compound, theory, W_sep [J m⁻²], minimum atom–atom distance between film and substrate [Å], interface dipole barrier [eV]
ZnO (10-10) [P6_3mc] grown on MgI2 (01-11) [P-3m1], r2SCAN+rVV10, 0.809, 1.96, -0.513